According to r2SCAN+rVV10, P on Se's site beside P on Se's site in the same plane in free-standing monolayer 2H-WSe2 (remark: a lower bound, as the guest's own compounds aren't counted; not checked against measurements) has a formation energy when neutral (W-rich, with P from black P) of 1.30 eV and a formation energy when neutral (Se-rich, with P from black P) of 2.92 eV.